{"compound": "monoclinic zirconium dioxide", "space_group": "#14", "system": "vanadium on the Zr site, charge 0, spin 1/2, about C1 symmetry, nucleus: O with 3 Zr at 2.14 to 2.34 Å and 1 V at 2.23 Å, 2.23 Å from the atom with the most spin", "method": "r2SCAN on HSE06 geometries", "quadrupole coupling eQVzz/h of ¹⁷O [MHz]": -1.52, "net spin on the atom (in its Voronoi cell) [electrons]": 0.005}
{"compound": "quartz-type germania", "system": "F_{O}-Si_{Ge} complex, charge 0, spin 1/2, about C1 symmetry, nucleus: O with 2 Ge at 1.73 to 1.78 Å, 1.78 Å from the atom with the most spin", "method": "r2SCAN on HSE06 geometries", "remark": "this charge is never the stable one", "quadrupole coupling eQVzz/h of ¹⁷O [MHz]": -7.20, "net spin on the atom (in its Voronoi cell) [electrons]": 0.092}
{"compound": "β-gallium(III) oxide", "space_group": "#12", "system": "Be_{Ga}-Mg_{Ga} complex, charge -1, spin 1/2, on the Ga site with 4 O at a mean 1.84 Å and the Ga site with 6 O at a mean 2.00 Å, about C1 symmetry, nucleus: O with 3 Ga at 1.86 to 1.96 Å, 2.61 Å from the atom with the most spin", "method": "r2SCAN on HSE06 geometries", "quadrupole coupling eQVzz/h of ¹⁷O [MHz]": 3.74, "net spin on the atom (in its Voronoi cell) [electrons]": 0.113}
{"compound": "HZO", "space_group": "#7", "system": "Si_{Hf}-W_{Hf} complex, polar orthorhombic phase, Hf and Zr in alternate (001) planes, charge -1, spin 3/2, about C1 symmetry, nucleus: O with 2 Zr at 2.00 to 2.14 Å and 1 W at 2.06 Å, 2.06 Å from the atom with the most spin", "method": "DD-PBE0 on HSE06 geometries", "remark": "the sign means little, as η is near 1", "quadrupole coupling eQVzz/h of ¹⁷O [MHz]": 2.27}